Simulation summary

Formula & Symmetry & Method & Superconducting critical temperature T$_c$ at μ* = 0.10 [K] & Superconducting critical temperature T$_c$ at μ* = 0.16 [K] \\
\hline
B1 TiC & - & r²SCAN & 0.00 & 0.00 \\
NiP & Cmc2$_1$, #36 & r²SCAN & 0.00 & 0.00 \\
WTa$_3$ & Immm, #71 & PBEsol with spin–orbit coupling & 2.2 & 0.71 \\
C14 Mg$_2$Ca & - & r²SCAN & 0.00 & 0.00 \\
Zn$_3$Zr$_3$C & Fd-3m, #227 & r²SCAN & 6.3 & 3.1 \\
YAl2Si2 & P-3m1 & r²SCAN & 0.00 & 0.00 \\
CuYSb$_2$ & P4/nmm, #129 & r²SCAN & 0.59 & 0.10 \\
IrTe$_2$ & C2/m, #12 & PBEsol with spin–orbit coupling & 0.00 & 0.00 \\